With PBEsol, we obtain for CoNiPd (Imm2) a DOS near EF (about ±0.2 eV) of 0.917 states/eV per atom, an average vF of 3.199 10⁵ m/s, a spin polarisation in the vicinity of the Fermi level of -68.52 %, a GH of 95.79 GPa, a Hill Young's modulus EH of 250.7 GPa and a maximum atom-resolved spin moment of 1.900 μB.
With PBEsol+SOC, we obtain for Dy2CN2O2 (No. 164) a DOS near EF (about ±0.2 eV) of 1.952 states/eV per atom, a maximum atom-resolved spin moment of 4.746 μB and a maximum on-site orbital magnetic moment (absolute value) of 2.613 μB.
With rSCAN, we obtain for ZnPdV4 (No. 123) a DOS near EF (about ±0.2 eV) of 0.992 states/eV per atom.
With r²SCAN+D3(BJ), we obtain for PtPdSr2 (No. 160) a DOS near EF (about ±0.2 eV) of 0.660 states/eV per atom and an average vF of 2.338 10⁵ m/s.